First-principles data

B2AsP (P-4m2) by WC -> energy of mixing from BP and BAs in the F-43m structure 14.03 meV/atom